Q: What does r²SCAN give for ScMg4Ca (F-43m, No. 216)?
A: The mean density of states in a window of roughly ±0.2 eV centred on EF is 0.721 states/eV per atom.